otherwise H-terminated Si(001)-2×1, band of the Si-Si stretch of SiH3 bonded to Si (one mode per cell) at the reacting site after the step Si2H6(g) → Si2H5* + H* (at the two atoms of one dimer (bare Si and bare Ge)), in-plane cell area of 2.4 nm² by DFT (PBEsol) (remark: the product may have lower forms) -> harmonic wavenumber 431 cm-1
amorphous SiO2 with 4.1 OH/nm², band of the Si-O stretch of OH bonded to Si (mixed with the bend of OH bonded to Si; motion of the slab's own bonds; one mode per cell) at the reacting site after the step O-H* + SiCl4 → O-SiCl3* + HCl, in-plane cell area of 1.5 nm² by rev-vdW-DF2 (remark: such values missed their lab check in r2SCAN+rVV10; one small patch, and a learned potential made the glass; the product may have lower forms) -> harmonic wavenumber 879 cm-1